First-principles data

According to r2SCAN+rVV10 with HSE06 band edges, Fm-3m MgO(100) on P63/mmc Li3P(0001) has an E_v(MgO) - E_v(Li3P) of -2.77 eV and an E_c(MgO) - E_c(Li3P) of 2.64 eV.